First-principles data

We ran HISS on Br_S (site 6 of 7) in a sheet of ordered HfS1.4Se0.6 (1 in 14) and found that its calculated widest gap near the Fermi level is 1.862 eV and its calculated gap between filled and empty levels is 0.000 eV.
When neutral Mg_Cd (site 3 of 3) in Mg3Cd3S5Te [Cm] (36-atom cell) is calculated with PBEsol+D3, the calculated widest gap near the Fermi level is 1.237 eV and the calculated gap between filled and empty levels is 1.237 eV.
When CuHfNS [R-3m] is calculated with DD-PBE0, the calculated widest gap near the Fermi level is 1.589 eV and the calculated gap between filled and empty levels is 1.589 eV.
We ran DD-RSH-CAM on neutral V_Nb (4-fold site) in ZnTiNb2O8 [P2] (24-atom cell) (remark: doubtful) and found that its calculated widest gap near the Fermi level is 2.263 eV.